Computed values

Q: What does B2GP-PLYP-D3(BJ)//ωB97X-D3(BJ) give for the gas-phase dissociative electron attachment e⁻ + HfCpF3 → HfF3⁻ + Cp (remark: not checked against measurements)?
A: The reaction threshold energy from thermochemistry at 0 K is 3.25 eV.